crystal; symmetry; system; method; remark; result
parallel-plate capacitor of wurtzite-type Al0.67Sc0.33N(0001) with both Pt(111) plates grounded; -; 8 cation planes thick, ordered alloy with zigzag chains of the rarer cation, fcc Pt strained to fit the film, abrupt single-domain model, with Mo in place of the metal of the electrode's first plane at its top interface, polarized away from the top interface; PBEsol on r²SCAN+rVV10 geometries; "not checked against measurements; an electrode reconstructed"; shift of the top interface's electron barrier from the unmodified interface's -0.97 eV
Mo substituting for Cu at the coincidence interface of Al-terminated θ-CuAl2(001) with O-terminated α-quartz SiO2(0001); -; substituting on the most compressed Cu site, one solute atom per 1.08 nm², matched at 3:5 surface cells, rotated by 15°, SiO2 strained by 3.5% and -0.4%; r2SCAN; "not checked against measurements; an idealized interface, with no sites tried inside the SiO2; the partner has distorted; the solute relaxes over 1 Å off that site"; segregation energy from a substitutional site in bulk CuAl2 (negative if bound) 0.05 eV
bixbyite In2O3; Ia-3; Hg on In's site, charge 0, spin 1/2, on the In site with 6 O at a mean 2.19 Å, about C2 symmetry, nucleus: Hg with 4 O at 2.13 to 2.25 Å, part of the defect, 2.13 Å from the atom with the most spin; PBEsol on HSE06 geometries; the isotropic part lacks core polarization; "isotropic ¹⁹⁹Hg hyperfine coupling a -1038 MHz; axial ¹⁹⁹Hg hyperfine coupling b (A∥ = a + 2b) -127 MHz"
non-crystalline In–Ga–Zn oxide with [In]:[Ga]:[Zn] = 1:4:1; -; "Ga atom (with a share of the trapped electrons; neighbours O at 1.85, 1.87 and 1.92 Å; nearest metal In at 2.67 Å; 1.46 Å from the defect) at an O vacancy holding one H (charge -1; as H on metal; the missing O was bonded to 1 In, 1 Ga and 1 Zn; nearest metals Ga at 1.5 Å, In at 1.8 Å, Zn at 2.3 Å, In at 3.4 Å and Ga at 3.6 Å)"; r²SCAN ΔSCF; "not checked against measurements; a learned potential made the glass; metals trap two of the electrons, and in HSE06 such forms are almost never as stable as charge +1; without the cell's charged background, about 0.2 eV higher per unit of positive charge"; core-level Ga 2p binding-energy shift (relative to its element's mean in the defect-free film) -0.81 eV
wurtzite gallium nitride; P63mc; V_N-Mn_Ga pair, charge +1, spin 2, about Cs symmetry, nucleus: Mn with 3 N at 1.92 to 1.93 Å, part of the defect and with the most spin; DD-PBE0 on HSE06 geometries; "not checked against measurements; the sign means little, as η is near 1"; quadrupole coupling eQVzz/h of ⁵⁵Mn -67.3 MHz
monoclinic HfO2; P21/c; In on Hf's site next to interstitial H, net spin 0 μB at charge 0 and 1 μB at charge -1; HSE06; "one charge is never the lowest (negative U); such energies were too low in their lab check"; vertical photoionization energy (electron release from charge -1) 1.12 eV
TS2 for cleavage of the Al–N bond of the AlN model cluster AlCl2(H2O)-NHAl(OH)2(H2O) by H3PO4 in water; -; "3 further explicit waters, etchant at 1 mol/L, a path on which the metal first binds the new group; at this point: Al-N breaks"; B3LYP-D4/C-PCM; -; "Al-N distance (bond to the leaving group) 3.049 Å; magnitude of the imaginary frequency 94 cm-1"
a-Ga-Zn-O (cation ratio Ga:Zn = 5:1); -; "O atom (bonded to 3 Ga; 2.93 Å from the defect) at an O vacancy (charge 0; the missing O was bonded to 3 Ga and 1 Zn; nearest metals Ga at 1.6 Å, Ga at 1.8 Å, Ga at 2.1 Å, Zn at 2.7 Å and Ga at 3.5 Å)"; r2SCAN; "such values missed their lab check; a learned potential made the glass"; "quadrupole coupling C_Q of ¹⁷O 5.77 MHz; field-gradient asymmetry η 0.59"